First-principles data

amorphous In-Ga oxide (In:Ga = 3:1), Ga atom (bonded to 4 O; 2.90 Å from the defect) at an O vacancy (charge +2; the missing O was bonded to 4 In; nearest metals In at 2.5 Å, In at 2.6 Å, In at 2.7 Å, In at 2.8 Å and Ga at 2.9 Å) by HSE06 on r2SCAN geometries (remark: such values missed their lab check; a learned potential made the glass) → ⁷¹Ga quadrupole coupling C_Q (eQV_zz/h) 24.6 MHz
rhombohedral lanthanum aluminate, hafnium-strontium pair (HfAl–SrLa), in its lowest form at each charge by DD-r2SCAN (remark: not checked against measurements) → charge-state transition level (2+/1+) referenced to the VBM 0.44 eV
gallium-doped Hf0.5Zr0.5O2 in the polar Pca2_1 phase, Ga on 12.5% of cation sites with compensating V_O on 3.12% of O sites, clamped to the polar phase's (111) plane at -2% biaxial strain, in its own lowest orientation, one quasi-random Hf14Zr14Ga4O62 cell by r2SCAN+rVV10 (remark: the best-oriented polar phase is strongly distorted) → effective coordination of Ga atoms 5.0, mean bond length of gallium atoms 1.946 Å, effective coordination of Hf atoms 6.4, mean bond length of hafnium atoms 2.108 Å, effective coordination of Zr atoms 6.4, mean bond length of zirconium atoms 2.120 Å
dissociation of adsorbed IrF6 into adsorbed IrF5 and F on F-precovered Ir(211) (11.0 F atoms per nm²), 1.09 nm² cell by harmonic transition-state theory on RPBE//rev-vdW-DF2 (remark: the barrier may be too high, as the path starts above the reactants' lowest state; the layer rearranges into a higher form than its reference, and a lower one may exist; a lower path, on which other bonds change too, may exist; may be too fast, as any rise to the separated fragments isn't counted) → log10(reaction probability per collision from the gas) at 300 °C, site blocking by the layer ignored -24.1
bare Ta(110), ordered monolayer of the thiol C11H22S (R-SH → RS* + ½ H2, R = undec-10-enyl), 4.35 molecules per nm², 1 per cell by rev-vdW-DF2 (remark: this kind of calculation missed its lab check; such tilts were far too large) → angle between the chain axis and the surface normal 36 deg
a single Nb adatom at an A step (with a square microfacet) of Ag(111) by RPBE (remark: the adatom is metastable, as it's lower once it enters or rearranges the surface) → E(step foot) − E(terrace) -0.724 eV
otherwise clean AlSb(110), reaction PH3(g) + CH3* → PH2* + CH4(g) (exchange with a surface group; the molecule's H atom bonds to the surface group's C atom, and the rest of the molecule stays on the surface) at a surface Al atom, a neighbouring Sb bears H, 1.61 nm² cell by r2SCAN+rVV10 → transition-state interatomic distance of the H–C bond made in the reaction 1.38 Å, R(P-H) in the transition-state geometry, bond broken 1.82 Å, R(Al-C) in the transition-state geometry, bond broken 2.13 Å, lower bound on the magnitude of the imaginary frequency at the transition state 1147 cm^-1
loss of one O atom from adsorbed MoOI3 to the surface, forming MoI3* and O*, on Si-terminated Mo5Si3(110) by optB88-vdW//rev-vdW-DF2 (remark: this method puts whole depositions too far uphill) → reaction energy with each species adsorbed separately -1.33 eV
C_O-F complex near the a-HfO2/a-InGaZnO4 interface, 3.1 Å into the amorphous InGaZnO4 from interface 1 by r²SCAN (remark: one site in one model; includes a wider rearrangement of the stack; an unsure charge correction; not checked against measurements) → F binding energy with EF at the valence band edge of a-InGaZnO4 (free-atom reference, positive = bound) 2.62 eV, F binding energy with EF at midgap of a-InGaZnO4 (free-atom reference, positive = bound) 3.37 eV, E_bind of F (isolated-atom reference, positive = stable against loss of the atom), EF at the amorphous InGaZnO4 CBM 4.13 eV
α-cristobalite SiO2(101) surface with 4.9 single silanol groups per nm², band of the bend of OH bonded to Si (mixed with the Si-O stretch of OH bonded to Si; motion of the slab's own bonds; the higher in wavenumber of 2 such; one mode per cell) at the reacting site after the step O-HfCl3* + iPrOH → O-HfCl2(OiPr)* + HCl (earlier: HfCl4 binds at O-H and loses Cl as HCl), 1.6 nm² cell by GGA-PBEsol (remark: not checked against measurements; another conformer than in r2SCAN+rVV10; the product may have lower forms) → out-of-plane IR intensity per cell 0.0 km/mol
a-InGaZnO (In:Ga:Zn = 1:4:1), O atom (neighbours Ga at 1.82 Å (which has 4 O), Ga at 1.85 Å (4 O), Ga at 1.97 Å (6 O)), defect-free, quenched sample 8, 1 eV broadening, energy scale calibrated to ZnO's measured peak by r2SCAN with half a core hole (remark: not checked against measurements; a learned potential made the glass) → O K-edge XANES peak height (absolute cross section, peak 1 of 4) 1.22 Mb, O K-edge absorption cross section at the 2nd of 4 peaks 1.11 Mb, O K-edge absorption cross section at the 3rd of 4 peaks 0.95 Mb, cross section at the 4th of 4 maxima in the O K-edge XANES 0.92 Mb
C-type yttrium oxide, germanium-hafnium pair (GeY–HfY), charge -2, on the Y site with 6 O at 2.28 Å and the Y site with 6 O at 2.25 to 2.33 Å, atom: Hf with 6 O at 1.97 to 2.22 Å, part of the defect by r2SCAN ΔSCF (remark: such values missed their lab check, which had only other elements; the frozen core may make Hf's shifts 10 to 20% too large; less sure, as charge may have moved towards the hole) → Hf 4f core-level binding energy shift relative to substitutional Hf on the Y site in charge state +1 -1.29 eV, Hf 4f XPS shift due to final-state effects (referenced to hafnium substituting for yttrium in the +1 charge state) -0.09 eV
theta-alumina [C2/m], vacancy on the aluminum sublattice (VAl), on the Al site with 4 O neighbours at a mean 1.77 Å, net spin 2 μB at charge +1 and 3 μB at charge 0 by HISS (remark: the spin is unsure; one vibration describes it poorly; from an extrapolated curve; such values missed their lab check) → Huang–Rhys factor S for relaxation in charge state 0 from the geometry of charge state +1 150
the aqueous cleavage of the Ti-O bond of Ti(OH)3-OTi(OH)3 (a cluster model of TiO2) by HF with H3O⁺, 3 further explicit waters, etchant at 1 mol/L, its parts already together, a path on which the metal first binds the new group by PBE0-D3(BJ)/SMD//B3LYP-D4 (remark: this method missed its lab check; rough, as its top isn't a saddle; the metal has fewer neighbors than in many solids, so may react far more easily than its film; the metal may hold too few waters; ωB97M-V's barriers on metals are below measured ones; forms with a further bridge, which can be much lower, were left out) → largest free energy barrier at 25 °C measured from the reactants or any preceding minimum 54.5 kJ/mol, decadic logarithm of the Eyring–Polanyi rate per bond in s⁻¹ at 25 °C with the pre-formed etchant complex at 1 mol dm⁻³ 3.3
the aqueous cleavage of the Si-Ge bond of Si(OH)F2-GeH3 (a cluster model of SiGe) by HF, 3 further explicit waters, etchant at 1 mol/L, associative path by ωB97M-V/SMD//B3LYP-D4 (remark: this method missed its lab check; ωB97M-V's barriers for Ge and SiGe are far above those from measured etch rates) → gas-phase electronic contribution to ΔG‡ at 25 °C 82.0 kJ/mol, implicit-solvent correction to the activation free energy at 25 °C -57.9 kJ/mol, ZPE part of the Gibbs barrier (25 °C) 2.4 kJ/mol, thermal enthalpy part of the Gibbs energy barrier at 25 °C 2.3 kJ/mol, entropy correction (-TΔS) to the Gibbs activation energy at 25 °C 43.7 kJ/mol
Ge–Ge bond-breaking reaction of NH4⁺/HF2⁻ with Ge(GeH3)3-GeH3, a cluster model for germanium, in water, 3 further explicit waters, etchant at 1 mol/L, its parts already together, direct path with no adduct by ωB97M-V/SMD//B3LYP-D4 (remark: this method missed its lab check) → electronic energy ΔE of the prereaction complex referenced to the free reactants -29.2 kJ/mol, electronic energy of the transition state relative to the separated reactants (Ge-F forms, Ge-Ge breaks and H transfer) 112.5 kJ/mol, electronic energy of the exit-channel complex relative to the separated-reactant asymptote 8.3 kJ/mol
gas-phase reaction GeH4 + HN(CH3)2 → GeH3N(CH3)2 + H2 by ωB97X-D3(BJ) → molar reaction entropy ΔrS at T = 298 K and p = 1 bar -21.7 J/(mol K), zero-point energy correction to the reaction enthalpy -18.0 kJ/mol
amorphous GaF3, ligand transfer F* + SiHCl(CH3)2 → Cl* + SiHF(CH3)2, which hands Cl to a top Ga atom (originally bonded to 5 F), 1.39 nm² cell by ωB97M-V//r2SCAN+rVV10 (remark: not checked against measurements; one site of one small amorphous model) → E_ads before reaction (negative = bound) -0.60 eV, net reaction energy including product desorption, relative to the separated reactants -0.78 eV, reaction energy from the separated reactants to the adsorbed products, before desorption -1.33 eV, energy change on desorption of the gaseous product 0.55 eV
free-standing rs-AlN(100) (bulk space group Fm-3m, thickness of 8 cation layers), 2×2 cell, with 2 HF taken up on each face per 32 Å² cell by PBEsol on r2SCAN+rVV10 geometries (remark: not checked against measurements) → ΔE of the parent bulk phase versus wurtzite (P63mc) 207.2 meV per cation
bixbyite indium oxide, titanium-oxygen pair (Ti(In)–O(i)), charge +1, on the In site with 6 O at 2.13 to 2.23 Å, atom: O with 1 O at 1.47 Å, 1 Ti at 1.98 Å and 1 In at 2.18 Å, part of the defect by PBEsol ΔSCF on r2SCAN geometries (remark: such values missed their lab check) → ΔBE(O 1s) vs. defect-free bulk 2.46 eV
the aqueous equilibrium [Fe(C3H3O4)(H2O)5]⁺ ⇌ [Fe(C3H2O4)(H2O)4] + H2O + H⁺, ligand, in any protonation state: malonate by r2SCAN-D4/SMD//B3LYP-D4 with 12 explicit outer waters (remark: the same calculation in ωB97M-V/SMD missed its lab check; the method's mean absolute error on like measurements is 2.6 log units) → acid dissociation exponent at 25 °C -0.5
tetragonal titanium trialuminide [I4/mmm], freestanding 1.83 nm thick membrane with (112) surface orientation, made, D022 structure, 8 atomic layers, 300 K, current along [1-10] by RPBE on rescaled r2SCAN geometries (remark: not checked against measurements; functionals differ widely on its moments) → ballistic-limit G/W (chemical potential shift Δμ = -0.2 eV) 9.11 G₀/nm, ballistic-limit G/W (chemical potential shift Δμ = -0.1 eV) 7.82 G₀/nm, ballistic-limit G/W (chemical potential shift Δμ = +0.1 eV) 6.87 G₀/nm, ballistic-limit G/W (chemical potential shift Δμ = +0.2 eV) 6.38 G₀/nm
a-InGaZnO (In:Ga:Zn = 2:1:2), Zn atom (bonded to 4 O; 3.11 Å from the defect) at an O vacancy holding two H (charge +2; as one H on metal and a hydroxyl; the missing O was bonded to 1 In, 1 Ga and 1 Zn; nearest metals Ga at 1.7 Å, In at 2.3 Å, Zn at 2.4 Å, In at 3.3 Å and Zn at 3.4 Å) by HSE06 on r2SCAN geometries (remark: such values missed their lab check; a learned potential made the glass) → C_Q(⁶⁷Zn) 21.7 MHz
third transition structure on the aqueous HF2⁻ pathway for Si-Si bond breaking in Si(SiH3)(OH)2-SiH3 as a cluster model of silicon, 2 further explicit waters, etchant at 1 mol/L, associative path; at this point: 3 H transfers by B3LYP-D4/C-PCM → Si–Si distance to the leaving group 4.114 Å, magnitude of the imaginary vibrational frequency 686 cm^-1